First-principles data

At the SevenNet-0 (machine-learned potential) level, Pt$_3$Se$_4$Te$_2$ [P$\bar{3}$m1] (P$\bar{3}$m1 ordering, 33% unlike pairs) (remark: doubtful: it includes the strain energy of another functional's geometry) shows an energy relative to the P3m1 order of 6.158 meV/atom.